First-principles data

When the etch step *TiF + HCl(g) → *TiF-Cl + H (on 1 F) (HCl splitting its H-Cl bond) on fluorinated anatase TiO2(001), with 4.7 terminal F per nm² (1.28 nm² cell) is calculated with r2SCAN+rVV10, the product-state length of the new Ti-Cl bond is 2.31 angstrom.